Calculated properties

BaCaAuAg in F-43m / HISS / density of electronic states g(E) within roughly 0.2 eV on either side of the Fermi level 0.628 states/eV per atom / ⟨vF⟩ 5.779 10⁵ m/s / G_VRH 8.63 GPa / Young's modulus (Voigt–Reuss–Hill average) 23.69 GPa / stiffness matrix element C11 51.37 GPa / stiffness matrix element C12 20.78 GPa
monoclinic Sn6Se2Te3S in C2 / r2SCAN+SOC (remark: doubtful: the cell and its end members may not have kept one structure) / formation energy referenced to the Immm phases of Sn3SeTe2 and Sn3SeS2 3.790 meV atom⁻¹
monoclinic Ge3O4 in P21/c, +0.75% uniaxial strain along [001] / rVV10 (remark: without LO-TO splitting) / highest-frequency Γ mode without LO–TO splitting 711 cm⁻¹
tetragonal In4PN2Sb in P-4m2 / HSE12 / lowest q = 0 optical phonon frequency ν_opt (minus sign if imaginary) 38.19 cm⁻¹
cubic NbRuP in F-43m / PET-MAD-S 1.6 (machine-learned potential) / G_VRH 71.98 GPa / Young's modulus (Voigt–Reuss–Hill average) 190.3 GPa / stiffness matrix element C11 268.1 GPa / stiffness matrix element C12 133.5 GPa / stiffness matrix element C44 75.28 GPa / Voigt-Reuss-Hill Poisson ratio ν_VRH 0.322
trigonal MgPbZnSe3 in P3m1, on the lattice of MgHgZnSe3 / r2SCANh / theoretical minimum direct band gap 1.935 eV
tetragonal TaNbWMo in P4mm / DFT-PBEsol / electrical resistivity at 300 K 4.4 uOhm cm
monoclinic Ba2LaAsO6 in C2/m / MACE-MPA-0 (machine-learned potential) / G_VRH 54.01 GPa / Young's modulus (Voigt–Reuss–Hill average) 141.2 GPa / Voigt-Reuss-Hill Poisson ratio ν_VRH 0.307 / aggregate compressional wave velocity VP 5.536 km/s / transverse sound velocity vt of the polycrystalline aggregate 2.920 km/s / θD^el 391.3 K
tetragonal SrIrAl4Si2 in P4/mmm / r2SCAN-L / formation energy per atom -0.58 eV atom⁻¹
monoclinic CsHgBrCl2 in P21/m / DFT-r2SCAN / average high-frequency dielectric constant 2.631 / isotropically averaged refractive index n(λ → ∞) 1.622
monoclinic Fe4CoNiB4 in C2/m / r2SCAN+rVV10 / atomic volume 8.8 Å³/atom
orthorhombic InAl2PAs2 in Imm2, at 2 GPa / DFT-PBEsol / lowest q = 0 optical phonon frequency ν_opt (minus sign if imaginary) 71.54 cm⁻¹ / average κL at 300 K 22.22 W m⁻¹ K⁻¹ / mean κ_lat of the monoisotopic crystal at T = 300 K 22.26 W m⁻¹ K⁻¹
trigonal In3N2As in P3m1 / DFT-r2SCAN / density of electronic states g(E) within roughly 0.2 eV on either side of the Fermi level 0.140 states/eV per atom
trigonal Mg2B in P-3m1 / PET-OMat-S (machine-learned potential) / stiffness matrix element C44 21.70 GPa / Voigt-Reuss-Hill Poisson ratio ν_VRH 0.220 / aggregate compressional wave velocity VP 7.513 km/s / transverse sound velocity vt of the polycrystalline aggregate 4.501 km/s / θD^el 589.8 K
monoclinic La4Pt in P2/m / DFT-PBEsol / θD^el 111.0 K
tetragonal TaPd2 in I4/mmm / SCAN / density of electronic states g(E) within roughly 0.2 eV on either side of the Fermi level 0.388 states/eV per atom / ⟨vF⟩ 5.079 10⁵ m/s